First-principles data

Rh (fcc) sigma-3 (111)[1-10] symmetric tilt grain boundary containing Ti, on a Rh site at a distance of 2.2 Å from the grain boundary plane, 1 solute atom per 0.75 nm² of boundary | DFT-r2SCAN (remark: this method missed its lab check) | solute segregation energy, referenced to a substitutional site in bulk Rh (negative values favour segregation) -0.10 eV